Calculated properties

Task: estimate the optB88-vdW result for Hf3SSe5 (R3, #146) ((0001) plane strained biaxially by -1%).
Answer: electron effective mass m* 0.46 m_e

Q: What does r²SCAN give for LaCa2CP (P4mm, #99) ((001) plane strained biaxially by -1.5%) (remark: doubtful: the gap is so narrow that the bands may be crossed or inverted)?
A: The computed energy gap is 0.06 eV.

Task: estimate the GGA-PBEsol result for HgGeBi2 (P3m1).
Answer: ρ_calc 8.229 g/cm^3, average nearest-neighbor distance ⟨d_NN⟩ 2.784 angstrom, lattice parameter a 4.628 angstrom, c 7.519 angstrom and mean distance between the germanium site and the 4 closest atoms 2.829 angstrom

Q: What does PET-OMat-S+D3(BJ) (machine-learned potential) give for Sc3Y2N5 (R-3m, #166) ((0001) plane strained biaxially by -0.5%)?
A: The average volume per atom is 12.4 Å³ per atom.